Calculated properties

[r2SCAN+rVV10] ZrWMoO₈ (space group #156): zz component of the Mo electric-field-gradient tensor in its principal axis system = 2.57 ×10²¹ V/m², η of the EFG at Mo = 0.00, magnitude of CQ(Mo) = 1.37 MHz, max. NQR freq. (Mo) = 0.411 MHz
[r2SCAN+U] VWO4 (space group P-1): zz component of the V electric-field-gradient tensor in its principal axis system = -7.40 ×10²¹ V/m², η of the EFG at V = 0.41, magnitude of CQ(V) = 9.30 MHz, max. NQR freq. (V) = 1.96 MHz, zz component of the W electric-field-gradient tensor in its principal axis system = 6.36 ×10²¹ V/m², η of the EFG at W = 0.26
[r2SCAN+rVV10] La₂InSe (space group #63): zz component of the In electric-field-gradient tensor in its principal axis system = -6.52 ×10²¹ V/m², η of the EFG at In = 0.93, magnitude of CQ(In) = 122 MHz, max. NQR freq. (In) = 18.8 MHz, zz component of the Se electric-field-gradient tensor in its principal axis system = -5.91 ×10²¹ V/m², η of the EFG at Se = 0.03
[r2SCAN] Cr5Rh (space group Cmmm): zz component of the Rh electric-field-gradient tensor in its principal axis system = 2.24 ×10²¹ V/m², η of the EFG at Rh = 0.15